* Ni3Cu3Sn2 (space group Pm, No. 6), +3% shear strain between [010] and [001]: DFT (PBEsol) near-Fermi-level density of states (DOS, window half-width ≈ 0.2 eV) 0.484 states/eV per atom, strain energy per atom 2.117 meV per atom, shear stress 1.763 GPa
* ordered Ga1.5Al0.5NAs (space group Cmm2, No. 35), +1% biaxial strain in the (001) plane: PBE+D3 near-Fermi-level density of states (DOS, window half-width ≈ 0.2 eV) 0.118 states/eV per atom, strain energy per atom 1.117 meV per atom, mean in-plane stress (negative in compression) 1.288 GPa
* Ni3Pd (space group P-6m2): PW91 near-Fermi-level density of states (DOS, window half-width ≈ 0.2 eV) 2.114 states/eV per atom, mean carrier speed at the Fermi energy 1.881 10⁵ m/s, spin polarisation near the Fermi level -81.51 %, largest on-site spin moment 0.758 μ_B
* TaMoCN (space group P3m1, No. 156): DFT (PBE) near-Fermi-level density of states (DOS, window half-width ≈ 0.2 eV) 0.260 states/eV per atom
* Ta4C5 (space group I4/m, No. 87), +2% biaxial strain in the (001) plane: DFT (LDA) near-Fermi-level density of states (DOS, window half-width ≈ 0.2 eV) 0.361 states/eV per atom
* Ir2Cu (space group P4/mmm): DFT (PBEsol) near-Fermi-level density of states (DOS, window half-width ≈ 0.2 eV) 1.395 states/eV per atom, arithmetic mean of the Voigt and Reuss shear moduli 70.30 GPa, polycrystalline Young's modulus (Hill) 191.2 GPa, C11 409.8 GPa, C12 136.0 GPa, C13 224.2 GPa
* TaNbN2 (space group C2/m), -2.4% uniaxial strain along [100], other dimensions held: DFT (r2SCAN) near-Fermi-level density of states (DOS, window half-width ≈ 0.2 eV) 0.304 states/eV per atom, strain energy per atom 10.38 meV per atom, uniaxial stress (+ tensile, − compressive) -12.72 GPa
* Heusler AuCuZn2 (space group Fm-3m): DFT (r2SCAN) near-Fermi-level density of states (DOS, window half-width ≈ 0.2 eV) 0.234 states/eV per atom, mean carrier speed at the Fermi energy 14.20 10⁵ m/s
* PtNiSi (space group Amm2, No. 38): RPBE near-Fermi-level density of states (DOS, window half-width ≈ 0.2 eV) 0.256 states/eV per atom
* V2S5 (space group I4/mmm): DFT (PBEsol) near-Fermi-level density of states (DOS, window half-width ≈ 0.2 eV) 0.677 states/eV per atom
* Pt2CuAl (space group P4/mmm, No. 123), +1.2% uniaxial strain along [001]: DFT (LDA) near-Fermi-level density of states (DOS, window half-width ≈ 0.2 eV) 0.192 states/eV per atom, mean carrier speed at the Fermi energy 5.799 10⁵ m/s, strain energy per atom 0.956 meV per atom, uniaxial stress (+ tensile, − compressive) 1.730 GPa
* HfMoS4, atomically thin sheet, +1.5% biaxial strain in its plane: DFT (PBEsol) near-Fermi-level density of states (DOS, window half-width ≈ 0.2 eV) 0.539 states/eV per atom, strain energy per atom 5.713 meV per atom, mean in-plane stress (σxx + σyy)/2 (negative in compression) 1.977 N/m